{"compound": "gaseous SiH2(NMe2)", "system": "name: (dimethylamido)dihydridosilicon", "method": "G0W0@ωB97X-D3(BJ)//ωB97X-D3(BJ)", "remark": "not checked against measurements", "binding energy of occupied level 7 counted down from the HOMO, degenerate levels counted once [eV]": 13.6, "binding energy of occupied level 8 counted down from the HOMO, degenerate levels counted once [eV]": 14.3, "binding energy of occupied level 9 counted down from the HOMO, degenerate levels counted once [eV]": 15.2, "binding energy of occupied level 10 counted down from the HOMO, degenerate levels counted once [eV]": 15.7, "binding energy of occupied level 11 counted down from the HOMO, degenerate levels counted once [eV]": 15.9, "binding energy of occupied level 12 counted down from the HOMO, degenerate levels counted once [eV]": 17.7}
{"compound": "gaseous FeO(OH)", "system": "name: hydroxooxoiron", "method": "G0W0@ωB97X-D3(BJ)//ωB97X-D3(BJ)", "remark": "not checked against measurements; a ground state's spin is unsure", "binding energy of occupied level 7 counted down from the HOMO, degenerate levels counted once [eV]": 12.1, "binding energy of occupied level 8 counted down from the HOMO, degenerate levels counted once [eV]": 12.7, "binding energy of occupied level 9 counted down from the HOMO, degenerate levels counted once [eV]": 14.3, "binding energy of occupied level 10 counted down from the HOMO, degenerate levels counted once [eV]": 15.6, "binding energy of occupied level 11 counted down from the HOMO, degenerate levels counted once [eV]": 15.8, "binding energy of occupied level 12 counted down from the HOMO, degenerate levels counted once [eV]": 16.8}
{"compound": "gaseous Zn(SiH3)", "system": "name: (silyl)zinc", "method": "G0W0@ωB97X-D3(BJ)//ωB97X-D3(BJ)", "remark": "not checked against measurements", "binding energy of occupied level 7 counted down from the HOMO, degenerate levels counted once [eV]": 17.7}
{"compound": "gaseous AsMe2(NEtMe)", "system": "name: (ethylmethylamino)dimethylarsine", "method": "G0W0@ωB97X-D3(BJ)//ωB97X-D3(BJ)", "binding energy of occupied level 7 counted down from the HOMO, degenerate levels counted once [eV]": 13.8, "binding energy of occupied level 8 counted down from the HOMO, degenerate levels counted once [eV]": 14.1, "binding energy of occupied level 9 counted down from the HOMO, degenerate levels counted once [eV]": 14.3, "binding energy of occupied level 10 counted down from the HOMO, degenerate levels counted once [eV]": 14.5, "binding energy of occupied level 11 counted down from the HOMO, degenerate levels counted once [eV]": 15.0, "binding energy of occupied level 12 counted down from the HOMO, degenerate levels counted once [eV]": 15.7}
{"compound": "gaseous NiClBr", "system": "name: bromochloronickel", "method": "G0W0@ωB97X-D3(BJ)//ωB97X-D3(BJ)", "remark": "not checked against measurements", "binding energy of occupied level 7 counted down from the HOMO, degenerate levels counted once [eV]": 12.4, "binding energy of occupied level 8 counted down from the HOMO, degenerate levels counted once [eV]": 12.8, "binding energy of occupied level 9 counted down from the HOMO, degenerate levels counted once [eV]": 13.3, "binding energy of occupied level 10 counted down from the HOMO, degenerate levels counted once [eV]": 14.6, "binding energy of occupied level 11 counted down from the HOMO, degenerate levels counted once [eV]": 15.0, "binding energy of occupied level 12 counted down from the HOMO, degenerate levels counted once [eV]": 15.8}
{"compound": "gaseous SbEt", "system": "name: ethylantimony", "method": "G0W0@ωB97X-D3(BJ)//ωB97X-D3(BJ)", "remark": "not checked against measurements", "binding energy of occupied level 7 counted down from the HOMO, degenerate levels counted once [eV]": 14.5, "binding energy of occupied level 8 counted down from the HOMO, degenerate levels counted once [eV]": 15.5, "binding energy of occupied level 9 counted down from the HOMO, degenerate levels counted once [eV]": 15.7, "binding energy of occupied level 10 counted down from the HOMO, degenerate levels counted once [eV]": 16.8, "binding energy of occupied level 11 counted down from the HOMO, degenerate levels counted once [eV]": 20.5, "binding energy of occupied level 12 counted down from the HOMO, degenerate levels counted once [eV]": 24.3}
{"compound": "gaseous WF6(NHMe2)", "system": "name: (dimethylamine)hexafluorotungsten", "method": "G0W0@ωB97X-D3(BJ)//ωB97X-D3(BJ)", "remark": "not checked against measurements", "binding energy of occupied level 7 counted down from the HOMO, degenerate levels counted once [eV]": 14.5, "binding energy of occupied level 8 counted down from the HOMO, degenerate levels counted once [eV]": 14.9, "binding energy of occupied level 9 counted down from the HOMO, degenerate levels counted once [eV]": 15.2, "binding energy of occupied level 10 counted down from the HOMO, degenerate levels counted once [eV]": 15.2, "binding energy of occupied level 11 counted down from the HOMO, degenerate levels counted once [eV]": 15.6, "binding energy of occupied level 12 counted down from the HOMO, degenerate levels counted once [eV]": 15.8}
{"compound": "gaseous V(NH2)4", "system": "name: tetraamidovanadium", "method": "G0W0@ωB97X-D3(BJ)//ωB97X-D3(BJ)", "remark": "not checked against measurements", "binding energy of occupied level 7 counted down from the HOMO, degenerate levels counted once [eV]": 13.3, "binding energy of occupied level 8 counted down from the HOMO, degenerate levels counted once [eV]": 15.5, "binding energy of occupied level 9 counted down from the HOMO, degenerate levels counted once [eV]": 15.9, "binding energy of occupied level 10 counted down from the HOMO, degenerate levels counted once [eV]": 16.2, "binding energy of occupied level 11 counted down from the HOMO, degenerate levels counted once [eV]": 25.5}
{"compound": "gaseous InMe(NCO)", "system": "name: (isocyanato)(methyl)indium", "method": "G0W0@ωB97X-D3(BJ)//ωB97X-D3(BJ)", "remark": "not checked against measurements", "binding energy of occupied level 7 counted down from the HOMO, degenerate levels counted once [eV]": 14.9, "binding energy of occupied level 8 counted down from the HOMO, degenerate levels counted once [eV]": 15.6, "binding energy of occupied level 9 counted down from the HOMO, degenerate levels counted once [eV]": 15.8, "binding energy of occupied level 10 counted down from the HOMO, degenerate levels counted once [eV]": 16.8, "binding energy of occupied level 11 counted down from the HOMO, degenerate levels counted once [eV]": 22.3, "binding energy of occupied level 12 counted down from the HOMO, degenerate levels counted once [eV]": 24.9}
{"compound": "gaseous AlMe(OtBu)", "system": "name: (tert-butoxo)(methyl)aluminium", "method": "G0W0@ωB97X-D3(BJ)//ωB97X-D3(BJ)", "remark": "not checked against measurements", "binding energy of occupied level 7 counted down from the HOMO, degenerate levels counted once [eV]": 13.2, "binding energy of occupied level 8 counted down from the HOMO, degenerate levels counted once [eV]": 13.5, "binding energy of occupied level 9 counted down from the HOMO, degenerate levels counted once [eV]": 13.9, "binding energy of occupied level 10 counted down from the HOMO, degenerate levels counted once [eV]": 14.1, "binding energy of occupied level 11 counted down from the HOMO, degenerate levels counted once [eV]": 15.4, "binding energy of occupied level 12 counted down from the HOMO, degenerate levels counted once [eV]": 16.1}
{"compound": "gaseous PBr3", "system": "name: phosphorus tribromide", "method": "G0W0@ωB97X-D3(BJ)//ωB97X-D3(BJ)", "binding energy of occupied level 7 counted down from the HOMO, degenerate levels counted once [eV]": 19.2}
{"compound": "gaseous AgCl(PH3)", "system": "name: chloro(phosphine)silver", "method": "G0W0@ωB97X-D3(BJ)//ωB97X-D3(BJ)", "remark": "not checked against measurements", "binding energy of occupied level 7 counted down from the HOMO, degenerate levels counted once [eV]": 15.7, "binding energy of occupied level 8 counted down from the HOMO, degenerate levels counted once [eV]": 22.7, "binding energy of occupied level 9 counted down from the HOMO, degenerate levels counted once [eV]": 22.7}
{"compound": "gaseous HfCl2(NH2)2", "system": "name: diamidodichlorohafnium", "method": "G0W0@ωB97X-D3(BJ)//ωB97X-D3(BJ)", "remark": "not checked against measurements", "binding energy of occupied level 7 counted down from the HOMO, degenerate levels counted once [eV]": 12.9, "binding energy of occupied level 8 counted down from the HOMO, degenerate levels counted once [eV]": 13.6, "binding energy of occupied level 9 counted down from the HOMO, degenerate levels counted once [eV]": 14.1, "binding energy of occupied level 10 counted down from the HOMO, degenerate levels counted once [eV]": 16.7, "binding energy of occupied level 11 counted down from the HOMO, degenerate levels counted once [eV]": 24.2, "binding energy of occupied level 12 counted down from the HOMO, degenerate levels counted once [eV]": 26.3}
{"compound": "gaseous TaClBr", "system": "name: bromochlorotantalum", "method": "G0W0@ωB97X-D3(BJ)//ωB97X-D3(BJ)", "remark": "not checked against measurements; a ground state's spin is unsure", "binding energy of occupied level 7 counted down from the HOMO, degenerate levels counted once [eV]": 23.8, "binding energy of occupied level 8 counted down from the HOMO, degenerate levels counted once [eV]": 24.9}
{"compound": "gaseous Zn(OMe)", "system": "name: methoxozinc", "method": "G0W0@ωB97X-D3(BJ)//ωB97X-D3(BJ)", "remark": "not checked against measurements", "binding energy of occupied level 7 counted down from the HOMO, degenerate levels counted once [eV]": 14.9, "binding energy of occupied level 8 counted down from the HOMO, degenerate levels counted once [eV]": 15.1, "binding energy of occupied level 9 counted down from the HOMO, degenerate levels counted once [eV]": 17.4, "binding energy of occupied level 10 counted down from the HOMO, degenerate levels counted once [eV]": 17.4, "binding energy of occupied level 11 counted down from the HOMO, degenerate levels counted once [eV]": 21.6, "binding energy of occupied level 12 counted down from the HOMO, degenerate levels counted once [eV]": 29.5}
{"compound": "gaseous pyrimidine", "method": "G0W0@ωB97X-D3(BJ)//ωB97X-D3(BJ)", "binding energy of occupied level 7 counted down from the HOMO, degenerate levels counted once [eV]": 16.3, "binding energy of occupied level 8 counted down from the HOMO, degenerate levels counted once [eV]": 17.3, "binding energy of occupied level 9 counted down from the HOMO, degenerate levels counted once [eV]": 18.3}
{"compound": "gaseous ZrCl2(NEt2)", "system": "name: dichloro(diethylamido)zirconium", "method": "G0W0@ωB97X-D3(BJ)//ωB97X-D3(BJ)", "remark": "not checked against measurements", "binding energy of occupied level 7 counted down from the HOMO, degenerate levels counted once [eV]": 12.3, "binding energy of occupied level 8 counted down from the HOMO, degenerate levels counted once [eV]": 12.6, "binding energy of occupied level 9 counted down from the HOMO, degenerate levels counted once [eV]": 12.8, "binding energy of occupied level 10 counted down from the HOMO, degenerate levels counted once [eV]": 13.1, "binding energy of occupied level 11 counted down from the HOMO, degenerate levels counted once [eV]": 13.6, "binding energy of occupied level 12 counted down from the HOMO, degenerate levels counted once [eV]": 14.1}
{"compound": "gaseous ClO2", "system": "name: chlorine dioxide", "method": "G0W0@ωB97X-D3(BJ)//ωB97X-D3(BJ)", "remark": "not checked against measurements", "binding energy of occupied level 7 counted down from the HOMO, degenerate levels counted once [eV]": 17.7, "binding energy of occupied level 8 counted down from the HOMO, degenerate levels counted once [eV]": 18.2, "binding energy of occupied level 9 counted down from the HOMO, degenerate levels counted once [eV]": 18.2, "binding energy of occupied level 10 counted down from the HOMO, degenerate levels counted once [eV]": 18.7, "binding energy of occupied level 11 counted down from the HOMO, degenerate levels counted once [eV]": 23.2, "binding energy of occupied level 12 counted down from the HOMO, degenerate levels counted once [eV]": 24.1}
{"compound": "gaseous ReCl2", "system": "name: rhenium dichloride", "method": "G0W0@ωB97X-D3(BJ)//ωB97X-D3(BJ)", "remark": "not checked against measurements", "binding energy of occupied level 7 counted down from the HOMO, degenerate levels counted once [eV]": 13.4, "binding energy of occupied level 8 counted down from the HOMO, degenerate levels counted once [eV]": 14.0, "binding energy of occupied level 9 counted down from the HOMO, degenerate levels counted once [eV]": 14.6, "binding energy of occupied level 10 counted down from the HOMO, degenerate levels counted once [eV]": 24.2, "binding energy of occupied level 11 counted down from the HOMO, degenerate levels counted once [eV]": 24.7}